r²SCAN run on GdInPd (P-62m) finished: unsigned volume change on hydrogen uptake, per atom taken up = 1.9 Å3